monoclinic ordered Ge0.5Si0.5O2 in P21, monoclinic by SevenNet-0+D3(BJ) (machine-learned potential) -> volume per atom 15.2 Å^3/atom